Computed values

Formula, Space group, Method, Atomic volume [Å3/atom]
orthorhombic Rb2CdICl3, Immm, DFT (PBEsol), 35.3